We ran WC on a Sn-on-Al substitution in monoclinic ordered Ga₀.₇₅Al₀.₂₅P₀.₂₅As₀.₇₅ (Pc, No. 7) (substitution level 1/4) (remark: doubtful: it includes the strain energy of another functional's geometry) and found that its ΔE_sub is 1.10 eV. When tetragonal In₃S₄ (I4₁/amd, No. 141) is calculated with LDA, the electronic density of states near the Fermi level (within about 0.4 eV) is 0.320 states/eV per atom. When Rb5ClI4 (Immm) is calculated with PET-OMat-S (machine-learned potential), the K0 is 10 GPa. We ran r2SCAN on monoclinic ordered Cs₃PSe₂.₅S₀.₅ (Cm, No. 8) and found that its atomic volume is 37.4 Å3/atom. When the (100) orthorhombic O₃VY surface (Pnma, No. 62) (11.2 Å thick layer) is calculated with r2SCAN, the conduction band minimum below the vacuum level is 3.28 eV. When the (110) surface of ScAuZnAl (F-43m) (4.5 Å film) is calculated with PBEsol, the surface energy σ is 1.31 J/m2. When tetragonal Mg₂Sn₅ (P4/mbm, No. 127) is calculated with r2SCAN, the atomic volume is 25.4 Å3/atom. We ran r2SCAN on the (001) monoclinic GeSi₅ surface (P2/c, No. 13) (H-terminated 4.1 Å slab) and found that its IP is 5.88 eV. When a neutral Ba vacancy defect in tetragonal BaP₂Pd₄Sn (P4/mmm, No. 123) (32 atoms per supercell) is calculated with HSE06, the electronic density of states near the Fermi level (within about 0.4 eV) is 0.469 states/eV per atom. When the (110) surface of Co2AlSi (Fm-3m) (7.9 Å film) is calculated with PBEsol, the surface energy σ is 1.78 J/m2. When a neutral Cd vacancy defect (site 2 of 4) in monoclinic Cd₂HgTe₃ (Cm, No. 8) (36 atoms per supercell) is calculated with PBEsol, the calculated largest Eg near the Fermi energy is 0.288 eV and the calculated highest occupied to lowest unoccupied eigenvalue gap is 0.000 eV. We ran r2SCAN on neutral W on the Zr site in orthorhombic O₈W₂Zr (Pmn2₁, No. 31) (44 atoms per supercell) and found that its M_tot per cell is 2 Bohr magnetons and its largest local magnetic moment (spin contribution) is 0.869 Bohr magnetons. When the (110) tetragonal Au₄BiPd₄ surface (I4/mmm, No. 139) (12.3 Å thick layer) is calculated with r2SCAN, the mean distance to the closest neighbouring atom is 2.815 Å, the slab thickness d between the centres of the outermost atoms is 10.36 Å and the minimum distance between any two atoms is 2.774 Å. We ran r2SCAN on Zn substituting for As in Zr4C2SbAs (P-6m2) (1 in 4) and found that its electronic density of states near the Fermi level (within about 0.4 eV) is 0.468 states/eV per atom. When a Zr-on-Ti substitution in triclinic MnSe₄TiV (P1, No. 1) (substitution level 1/4) is calculated with PBEsol (remark: doubtful: it relaxed to a cell whose proportions differ from the given one's by over 8%), the ΔE_sub is -0.31 eV. We ran r²SCAN+SOC on a Zr-on-Sc substitution (next to 1 Pd, 4 Rh and 3 Zn) in rhombohedral PdRh₂Sc₄Zn (R3̄m, No. 166) (substitution level 1/16) (remark: doubtful: it includes the strain energy of another functional's geometry) and found that its ΔE_sub is 0.40 eV. When a Ge-on-As substitution in orthorhombic AsCu₃S₂Se₂ (Fmm2, No. 42) (substitution level 1/4) is calculated with PBEsol, the electronic density of states near the Fermi level (within about 0.4 eV) is 0.370 states/eV per atom. When a neutral Se vacancy defect in rhombohedral ordered Mg₀.₅Cd₀.₅S₀.₇₅Se₀.₂₅ (R3m, No. 160) (32-atom cell, μi = μi(pure element)) is calculated with LDA (remark: doubtful: it includes the strain energy of another functional's geometry), the formation energy is 2.97 eV. We ran r2SCAN on NaAgBi2W4O16 (Cm) (remark: doubtful) and found that its average electron effective mass is 1.49 m_e. When Janus SSeSn is calculated with HSE06@PBE, the calculated direct gap Eg,dir is 2.138 eV. When the (100) surface of ScRhPtSn (I-4m2) (4.2 Å film) is calculated with HSE06 (remark: doubtful: it includes the strain energy of another functional's geometry), the surface energy σ is 1.38 J/m2. We ran PBEsol on the (110) orthorhombic Cs₂Ni₃S₄ surface (Fmmm, No. 69) (5.0 Å thick layer) and found that its surface energy σ is 0.73 J/m2. We ran r²SCAN+SOC on a Pb-on-Ga substitution (site 2 of 2) in tetragonal CuGa₂Rh₄Zn (P4/mmm, No. 123) (substitution level 1/8) and found that its electronic density of states near the Fermi level (within about 0.4 eV) is 0.565 states/eV per atom. When a P-on-Ge substitution in monoclinic GeO₅Y₂ (C2/c, No. 15) (substitution level 1/4) is calculated with r2SCAN, the calculated largest Eg near the Fermi energy is 4.865 eV and the calculated highest occupied to lowest unoccupied eigenvalue gap is 0.000 eV. We ran rVV10 on a neutral Cl vacancy defect (next to 3 Mn) in monoclinic Cl₆MgMn₂ (C2/m, No. 12) (36 atoms per supercell) (remark: not the ground state) and found that its M_tot per cell is 39 Bohr magnetons and its largest local magnetic moment (spin contribution) is 4.425 Bohr magnetons. We ran SevenNet-l3i5 (machine-learned potential) on the (010) orthorhombic LaN₂OTa surface (Pbcm, No. 57) (11.2 Å thick layer) and found that its surface energy σ is 1.18 J/m2. When Mg3HfNi4 (P4/mmm) is calculated with MACE-MPA-0 (machine-learned potential), the E_form is -0.25 eV/atom. We ran r²SCAN+SOC on the (101) tetragonal As₂KRh₂ surface (I4/mmm, No. 139) (11.4 Å thick layer) and found that its calculated energy band gap is 0.00 eV. When orthorhombic ordered HgSn₀.₅Si₀.₅P₂ (Ama2, No. 40) is calculated with r2SCAN, the calculated energy band gap is 0.00 eV. We ran PBEsol on monoclinic ordered Cd₀.₂₅Hg₀.₂₅Zn₀.₅S (Cm, No. 8) and found that its lattice constant a is 6.838 Å, its lattice constant b is 3.950 Å, its c is 13.27 Å, its calculated density is 5.381 g/cc, its mean distance to the closest neighbouring atom is 2.374 Å and its average nearest-neighbor distance around S (CN = 4) is 2.433 Å. When a Co-on-Pd substitution in L12 Pd₃Ti (substitution level 1/24) is calculated with HSE06 (remark: doubtful: it includes the strain energy of another functional's geometry), the ΔE_sub is 1.45 eV. When monoclinic Br₆K₂V (C2/m, No. 12) is calculated with WC, the net magnetization is 0.11 μB/atom.